Simulation summary

At the r2SCAN ΔSCF on r2SCAN+rVV10 geometries level, a Hf atom (in Cl3Hf; bonded to 3 Cl, and to 3 O of the surface) of reacted HfCl4 (split into Cl3Hf (on O and Y) and Cl (on Y)) on hydroxylated (111) surface of bixbyite-type Y2O3 with a bridging OH coverage of 3.1 nm⁻² (surface coverage 0.52 nm⁻²) (remark: its lab check passed, but had no case like this; its calibration, in a metal, may not carry over; other products may be lower; less sure for a transition metal in a compound) shows an EB(Hf 4f7/2) (adsorbate-free surface E_vac = 0, calibrated to one experimental line) of 20.24 eV.
According to PBEsol ΔSCF on r2SCAN+rVV10 geometries, a Hf atom (in HfI2; bonded to 2 I, and to 3 Si and 3 Ni of the surface) of reacted HfI4 (split into HfI2 (on Ni and Si), I (on Ni) and I (on Si)) on bare (010) surface of NiSi (space group Pnma, b < a and b < c) (surface coverage 0.89 nm⁻²) (remark: its lab check passed, but had no case like this; the thin slab distorts; the surface is metastable, as it has a lower form; its calibration, in a metal, may not carry over; other products may be lower; less sure for a transition metal in a compound) has a Hf 4f7/2 core-level binding energy (CLBE, Fermi-level reference, aligned to one measured peak) of 14.83 eV.
According to PBEsol ΔSCF on r2SCAN+rVV10 geometries, a surface Hf atom (bonded to 5 O, and to 2 Cl of the adsorbate; 0.8 Å below the adsorbate-free surface's top heavy atom) beside intact adsorbed TaCl5 on clean monoclinic HfO2(001) slab (surface coverage 0.95 nm⁻²) (remark: its lab check passed, but had no case like this; the surface is metastable, as it has a lower form; its calibration, in a metal, may not carry over; at best metastable, as a reacted form is lower; less sure for a transition metal in a compound) has an EB(Hf 4f7/2) (adsorbate-free surface E_vac = 0, calibrated to one experimental line) of 21.94 eV.
At the r2SCAN ΔSCF on r2SCAN+rVV10 geometries level, a Hf atom (bonded to 4 O, and to Mo of the surface) of intact adsorbed Hf(OtBu)4 on clean Mo(110) (surface coverage 0.65 nm⁻²) (remark: its lab check passed, but had no case like this; its calibration, in a metal, may not carry over; less sure for a transition metal in a compound) shows a Hf 4f7/2 core-level binding energy (CLBE, Fermi-level reference, aligned to one measured peak) of 15.14 eV.
At the RPBE ΔSCF on r2SCAN+rVV10 geometries level, a Hf atom (bonded to 4 F, and to 3 N of the surface) of intact adsorbed HfF4 on TiN(111) with NH adsorbed at 100% of the lattice positions that the next N atoms would occupy (surface coverage 1.08 nm⁻²) (remark: its lab check passed, but had no case like this; an idealized termination; its calibration, in a metal, may not carry over; less sure for a transition metal in a compound) shows a Hf 4f7/2 core-level binding energy (CLBE, Fermi-level reference, aligned to one measured peak) of 16.10 eV.